| crystal | system | theory | remark | (0/−2) CTL below the CBM [eV] |
|---|---|---|---|---|
| interstitial oxygen in amorphous InGaZnO4 quenched at 3 K/ps | at a site where it rests at charge 0 as a peroxide ion, with O bonded to Ga at 2.06 Å, In at 2.37 Å, In at 2.44 Å, and O bonded to Ga at 1.86 Å, In at 2.44 Å | DFT-HSE06 | a learned potential made the glass; not checked against measurements, and a related check on crystals missed; the RPA puts such levels lower in energy; one site in one model; includes a lasting rearrangement of the glass | 0.89 |